Simulation summary

Formula & Case & Functional & Bader charge of the reacting Zr atom at the transition state [e] & Bader charge of the reacting O atom at the transition state [e] & Bader charge of the reacting Mo atom at the transition state [e] & Bader charge of the reacting Cl atom at the transition state [e] \\
\hline
hydroxylated m-ZrO2(-111) with 4.5 bridging OH/nm² & reaction MoCl5 → MoCl4* + Cl* at a full inhibitor layer of aniline (bound by aniline + OH* → C6H6N* + H2O; 2.3 per nm²), less one molecule per cell,, 1.33 nm² periodic slab model & r²SCAN+rVV10 & 2.67 & -1.21 & 2.00 & -0.72 \\